Within LDA, the (100) surface of PdNiInSb (space group Pmn21) (7.3 Å film) is found to have a calculated energy gap of 0.0 eV.